Computed values

* tetragonal Ni₅AlSe₂ (I4/mmm, #139): r2SCAN+D3(BJ) formation energy from the elements -0.4 eV atom⁻¹
* Ba2AgCd4Al3 (P-4m2): r2SCAN formation energy from the elements -0.2 eV atom⁻¹
* MnZnCd2In3 (C2/m): vdW-DF spin polarisation in the vicinity of the Fermi level -13.83 %, maximum atom-resolved spin moment 3.745 μB
* triclinic CaTi₂O₅ (P1̄, #2): HSE06 (remark: doubtful: it includes the strain energy of another functional's geometry) formation energy from the elements -3.3 eV atom⁻¹
* LuNi2TaO6 (R3): HSE06 calculated minimum direct band gap 4.825 eV, arithmetic mean of the Voigt and Reuss shear moduli 78.77 GPa, VRH Young's modulus 205.8 GPa, C11 289.3 GPa, C12 138.4 GPa, C13 120.9 GPa
* orthorhombic ScZr₂As (Cmcm, #63): LDA (VWN) electronic density of states near the Fermi level (within about 0.2 eV) 1.024 states/eV per atom
* Pd2In3 (P-3m1): revTPSS electronic density of states near the Fermi level (within about 0.2 eV) 0.293 states/eV per atom
* tetragonal CdZn₃O₄ (P4̄m2, #115), under biaxial strain of -0.75% in the (001) plane: PBEsol optical reflectance for 589 nm light 14.23 %, n(589 nm) 2.057, 589 nm extinction coefficient 0.498, n(193 nm) 2.005, 193 nm extinction coefficient 0.576
* monoclinic MgSiAsP (Cc, #9), P1 chemical order, 67% hetero-pairs: HSE06 E − E(I212121 ordering) -2.780 meV per atom
* Mn5PdCo6 (Cmmm): PBEsol electronic density of states near the Fermi level (within about 0.4 eV) 1.140 states/eV per atom, spin polarisation in the vicinity of the Fermi level 29.19 %, maximum atom-resolved spin moment 2.952 μB
* Ti2ZrMoSe8 (C2/m), -1.5% biaxial strain in the (100) plane: rVV10 average volume per atom 23 Å³ per atom
* rhombohedral Hf₂Zr₂TiS₁₀ (R3m, #160): BEEF-vdW electronic density of states near the Fermi level (within about 0.4 eV) 0.318 states/eV per atom